Crystal, Space group, Case, Theory, Remark, Result
BiSbSe2Te, -, "two-dimensional crystal, two monolayers stacked with a 180° twist, selenium above selenium", PBE+D3(BJ), -, ionization energy 5.4 eV
cobalt ditelluride, -, "two-dimensional crystal, two monolayers in the same orientation, tellurium above cobalt", rev-vdW-DF2, -, electron work function 5.1 eV
TiCrCo2Sb2, R3m, -, r2SCAN, doubtful, theoretical energy gap 0.0 eV
Al2Ga2SbAs3, R3m, -, r2SCAN, -, formation energy -0.4 eV per atom
CuAu-ordered Ga2PAs, P-4m2, -, GFN1-xTB (tight binding), -, cell volume per atom 23 Å³ per atom
PdNiTe2Se2, P2/m, periodic 1/1 multilayer, PBE, -, cell volume per atom 23 Å³ per atom
Ge2SnSiO8, P1, 1 + 1 superlattice, RPBE, -, theoretical energy gap 2.6 eV
Ga4PAsBiSb, Cm, periodic 2/2 multilayer, PBEsol, -, formation energy -0.1 eV per atom
Mo6AlIr, P-4m2, periodic 2/2 multilayer, PBE, -, formation energy -0.2 eV per atom
Cu2ScAlO4, P-6m2, periodic 2/2 multilayer, MACE-MPA-0 (machine-learned potential), -, isotropic shear modulus μ (Hill approximation) 49.92 GPa; Hill-averaged Young's modulus 133.6 GPa; ν_VRH 0.338; longitudinal sound velocity vl (polycrystalline) 6.616 km/s; transverse sound velocity vt of the polycrystalline aggregate 3.273 km/s; Debye temperature from elastic constants 481.6 K
cobalt monoboride, Cmcm, -, PBE, -, formation energy -0.4 eV per atom
Co3Ni3N2, P321, periodic 1/1 multilayer, PBEsol, -, magnetization M 0.2 μB per atom